Simulation summary

DFT-r2SCAN gives Pd₂MgY (Fm3̄m) a modulus of rigidity of 25.2 GPa, a Young's modulus E of 69.5 GPa, a lateral contraction ratio ν of 0.38, a mass per unit volume of 7.14 g/cc, a bulk modulus under hydrostatic loading of 95.8 GPa and a universal elastic anisotropy (AU) of 0.00.

DFT-r2SCAN gives Cu₂Mg₂CaSi₂ (R3̄m) a modulus of rigidity of 53.3 GPa, a Young's modulus E of 128 GPa, a lateral contraction ratio ν of 0.20, a mass per unit volume of 3.60 g/cc, a bulk modulus under hydrostatic loading of 68.6 GPa and a universal elastic anisotropy (AU) of 0.51.

DFT-r2SCAN predicts that Al₄Pd₃Ru (P4/mmm) has a modulus of rigidity of 79.3 GPa, a Young's modulus E of 208 GPa, a lateral contraction ratio ν of 0.31, a mass per unit volume of 7.86 g/cc, a bulk modulus under hydrostatic loading of 182 GPa and a universal elastic anisotropy (AU) of 0.44.

DFT-r2SCAN gives NiMg₂LaBa (P4/mmm) a modulus of rigidity of 22.0 GPa, a Young's modulus E of 54.5 GPa, a lateral contraction ratio ν of 0.24, a mass per unit volume of 4.35 g/cc, a bulk modulus under hydrostatic loading of 34.1 GPa and a universal elastic anisotropy (AU) of 1.0.

DFT-r2SCAN predicts that InZn₄Mg (F4̄3m) has a modulus of rigidity of 5.5 GPa, a Young's modulus E of 16.2 GPa, a lateral contraction ratio ν of 0.46, a mass per unit volume of 6.52 g/cc, a bulk modulus under hydrostatic loading of 68.6 GPa and a universal elastic anisotropy (AU) of 0.68.

DFT-r2SCAN gives InCu₄Gd (F4̄3m) a modulus of rigidity of 54.6 GPa, a Young's modulus E of 141 GPa, a lateral contraction ratio ν of 0.29, a mass per unit volume of 9.34 g/cc, a bulk modulus under hydrostatic loading of 114 GPa and a universal elastic anisotropy (AU) of 0.17.

DFT-r2SCAN predicts that ZnCu₄Sc₅ (P4/mmm) has a modulus of rigidity of 45.7 GPa, a Young's modulus E of 118 GPa, a lateral contraction ratio ν of 0.29, a mass per unit volume of 5.24 g/cc, a bulk modulus under hydrostatic loading of 92.9 GPa and a universal elastic anisotropy (AU) of 0.36.

DFT-r2SCAN predicts that LaNiSnSi (Cmcm) has a modulus of rigidity of 49.0 GPa, a Young's modulus E of 125 GPa, a lateral contraction ratio ν of 0.27, a mass per unit volume of 6.87 g/cc, a bulk modulus under hydrostatic loading of 90.5 GPa and a universal elastic anisotropy (AU) of 0.25.